Calculated properties

When Nb3Mo (P4/mmm) is calculated with HSE12, the mean density of states in a window of roughly ±0.4 eV centred on E_F is 0.911 states/eV per atom.
We ran GGA-PBEsol on rhombohedral Ca3PdPt2Sr (R3m) and found that its V/N is 24.2 Å^3/atom.
When the V_Zr[0] defect (site 1 of 3) in monoclinic S3Zr2 (C2/m) (calculated in a cell of 30 atoms) is calculated with r2SCAN meta-GGA, the mean density of states in a window of roughly ±0.4 eV centred on E_F is 0.360 states/eV per atom.
When Zr6GaSb2 (P-62m) is calculated with GGA-PBEsol, the V/N is 21.3 Å^3/atom.
We ran HSE06 hybrid DFT on a (10-11) slab of Gadox (Gd2O2S) (5.9-Å-thick slab) and found that its ionization potential (IP) is 2.37 eV.
We ran PBEsol+D3(BJ) on AlGa7C6 (Pm) and found that its direction-averaged hole mass m_h (harmonic mean) is 0.414 mₑ.
When tetragonal Nb2Ni4Si8TiZr (I4mm) is calculated with r2SCAN meta-GGA, the density ρ is 5.806 g/cc, the ⟨d_NN⟩ is 2.439 Å, the a-axis lattice constant is 5.071 Å, the cell length c is 17.44 Å, the average distance d_avg from Ti to the 12 nearest atoms is 2.799 Å and the average distance d_avg from Zr to the 12 nearest atoms is 2.804 Å.
When the Ti_Np defect in tetragonal NpSi3 (P4/mmm) (1 out of 8) is calculated with GAM, the mean density of states in a window of roughly ±0.4 eV centred on E_F is 0.993 states/eV per atom, the spin polarization P close to the Fermi level is 10.29 %, the total spin moment per cell is 3.442 Bohr magnetons and the max. atomic spin moment m_s is 3.097 Bohr magnetons.